Computed values

[SCAN] Cu3Au-type Ni3Pt: electronic DOS in a window of about ±0.2 eV centered on the Fermi energy = 1.180 states/eV per atom, spin polarisation of the electronic states near the Fermi level = -72.78 %, maximum site-projected spin moment = 0.866 μB
[PBE+D2] Cd4ZnO5 [I4/mmm, #139] (remark: doubtful): electronic DOS in a window of about ±0.2 eV centered on the Fermi energy = 0.051 states/eV per atom
[LDA] VSn2S6, ultrathin sheet, strained +2% along both in-plane axes: electronic DOS in a window of about ±0.2 eV centered on the Fermi energy = 0.465 states/eV per atom, spin polarisation of the electronic states near the Fermi level = 59.86 %, maximum site-projected spin moment = 0.676 μB
[GGA-PBE] ScNbGa4 [F222]: electronic DOS in a window of about ±0.2 eV centered on the Fermi energy = 0.708 states/eV per atom
[revTPSS] MnFe2 [P-3m1, #164], biaxially strained by +1.5% in the (0001) plane: electronic DOS in a window of about ±0.2 eV centered on the Fermi energy = 1.075 states/eV per atom, Fermi-surface average of vF = 3.048 10⁵ m/s, spin polarisation of the electronic states near the Fermi level = 51.87 %, maximum site-projected spin moment = 2.133 μB
[revPBE] Zr4Al2CN [P-3m1, #164]: electronic DOS in a window of about ±0.2 eV centered on the Fermi energy = 0.375 states/eV per atom
[PBE+rVV10L] Bi2Te3-type In2Te3 [R-3m]: electronic DOS in a window of about ±0.2 eV centered on the Fermi energy = 0.292 states/eV per atom
[GGA-PBE] CoPt2NiSi4 [Pm, #6]: electronic DOS in a window of about ±0.2 eV centered on the Fermi energy = 0.304 states/eV per atom
[r²SCAN] PbTiS3 [Pm-3m, #221], under 3 GPa: electronic DOS in a window of about ±0.2 eV centered on the Fermi energy = 0.215 states/eV per atom
[GGA-PBE] body-centered cubic Nb: electronic DOS in a window of about ±0.2 eV centered on the Fermi energy = 1.534 states/eV per atom, Fermi-surface average of vF = 5.522 10⁵ m/s, Hill shear modulus = 31.30 GPa, Hill-averaged Young's modulus = 88.50 GPa, elastic stiffness c11 = 250.9 GPa, elastic stiffness c12 = 131.3 GPa; vs measured: shear modulus 37.6 GPa (bcc), Young's modulus 105 GPa (bcc, 298 K), C11 247.4 GPa (bcc, single crystal, ultrasonic), C12 132 GPa (bcc)
[GGA-PBE] PbSnPBi [R3m, #160]: electronic DOS in a window of about ±0.2 eV centered on the Fermi energy = 0.413 states/eV per atom
[LDA] Pd2Si [Fm-3m, #225]: electronic DOS in a window of about ±0.2 eV centered on the Fermi energy = 0.578 states/eV per atom, Fermi-surface average of vF = 5.491 10⁵ m/s
[GGA-PBE] antifluorite Mg2Pb, uniaxially strained by +1% along [110]: electronic DOS in a window of about ±0.2 eV centered on the Fermi energy = 0.101 states/eV per atom, E_strained − E_unstrained = 0.791 meV atom⁻¹, uniaxial normal stress (compression negative) = 0.476 GPa
[GGA-PBEsol] TaNbC2 [P-6m2]: electronic DOS in a window of about ±0.2 eV centered on the Fermi energy = 0.841 states/eV per atom, Fermi-surface average of vF = 3.297 10⁵ m/s
[WC] CsB2C6 [Amm2, #38], uniaxially strained by -0.8% along [010] (remark: doubtful: the k-mesh, or the interpolation on it, may be too coarse): electronic DOS in a window of about ±0.2 eV centered on the Fermi energy = 0.225 states/eV per atom
[optB88-vdW] Pt4SiGe3 [Pm], +2% biaxial strain in the (001) plane: electronic DOS in a window of about ±0.2 eV centered on the Fermi energy = 0.276 states/eV per atom, E_strained − E_unstrained = 7.505 meV atom⁻¹, ⟨σ∥⟩ (tension positive) = 3.424 GPa